Computed values

[HISS] BiSb3Te6 (Cm) (remark: doubtful: it includes the strain energy of another functional's geometry): alloy formation enthalpy from the R3m parent compounds Bi2Te3 and Sb2Te3 = 0.167 meV per atom